{"formula": "orthorhombic GaAgMg", "sg": "No. 71", "xc": "Meep, on r2SCAN", "polarization extinction ratio (PER) of the wire grid at 193 nm [dB]": 3.0, "pass-axis transmittance of the wire grid at 193 nm [%]": 20}
{"formula": "orthorhombic divanadium phosphide", "sg": "No. 62", "xc": "Meep, on r2SCAN", "polarization extinction ratio (PER) of the wire grid at 193 nm [dB]": 23.1, "pass-axis transmittance of the wire grid at 193 nm [%]": 34}
{"formula": "Bi", "sg": "C2/m", "xc": "Meep, on r2SCAN", "polarization extinction ratio (PER) of the wire grid at 193 nm [dB]": 9.0, "pass-axis transmittance of the wire grid at 193 nm [%]": 24}
{"formula": "tetragonal Pd12Mn3Hf", "sg": "No. 123", "xc": "Meep, on r2SCAN", "polarization extinction ratio (PER) of the wire grid at 193 nm [dB]": 11.1, "pass-axis transmittance of the wire grid at 193 nm [%]": 25}
{"formula": "rhombohedral OsHo6O12", "sg": "No. 148", "case": "gap: own, wavelength: 193, period: 100, width: 30, height: 150", "xc": "Meep, on r2SCAN with the gap of VASP's r2SCAN", "polarization extinction ratio (PER) of the wire grid at 193 nm [dB]": 14.7, "pass-axis transmittance of the wire grid at 193 nm [%]": 36}
{"formula": "CaCoSi2O6", "sg": "C2/c", "xc": "Meep, on r2SCAN+U with the gap of HSE06", "polarization extinction ratio (PER) of the wire grid at 193 nm [dB]": 1.8, "pass-axis transmittance of the wire grid at 193 nm [%]": 86}
{"formula": "Cu5V2O10", "sg": "P21/c", "case": "gap: HSE06, wavelength: 193, period: 100, width: 30, height: 75", "xc": "Meep, on r2SCAN+U with the gap of HSE06", "polarization extinction ratio (PER) of the wire grid at 193 nm [dB]": 16.3, "pass-axis transmittance of the wire grid at 193 nm [%]": 53}
{"formula": "orthorhombic GaY6Si2", "sg": "No. 71", "xc": "Meep, on r2SCAN", "polarization extinction ratio (PER) of the wire grid at 193 nm [dB]": 15.4, "pass-axis transmittance of the wire grid at 193 nm [%]": 28}